Simulation summary

Ba14PbBi6In6UO42 (space group No. 148) was studied in r2SCANh, where its calculated E_gap equals 0.71 eV.
Na2Si9P2 (space group No. 115) was studied in HSE06, where its calculated E_gap equals 0.33 eV.